Calculated properties

* Li3SbTe4 in #221: rSCAN theoretical bandgap energy 0.00 eV
* YLuAl2O6 in #164: PBE0 theoretical bandgap energy 6.21 eV
* SbNbC2, 2D sheet, +2.4% uniaxial strain in its plane, at right angles to a shortest lattice vector, other dimensions held: GLLB-SC theoretical bandgap energy 1.40 eV
* TaMoN2 in #164, on the lattice of VMoN2: PBE theoretical bandgap energy 0.00 eV
* Sc2PbSnO6 in R-3: HSEsol theoretical bandgap energy 4.37 eV
* GaTaCl8 in #3, on the lattice of InTaCl8: PBE theoretical bandgap energy 2.69 eV
* wurtzite MgTe in P63mc, at 1.5 GPa: HSE06 theoretical bandgap energy 3.33 eV [observed: MgTe (β, wurtzite, P63mc) at ambient pressure: band gap = 3.49 eV (direct)]
* Ge3Si7 in #8, -1.2% uniaxial strain along [100]: GFN1-xTB (tight binding) theoretical bandgap energy 0.21 eV [observed: Si0.70Ge0.30 (alloy, amorphous): optical gap = 1.5 eV (film, hydrogenated (a-Si1-xGex:H))]
* Li2TaNbO6 in #5: HSE06@PBE theoretical bandgap energy 5.75 eV
* MnFePtNi9 in #156, -2.4% biaxial strain in the (0001) plane, other dimensions held: PBEsol theoretical bandgap energy 0.00 eV
* GaAl2B3N6 in #8: LDA theoretical bandgap energy 1.45 eV
* InAlPAs in #25, +2.4% biaxial strain in the (001) plane: revPBE theoretical bandgap energy 0.90 eV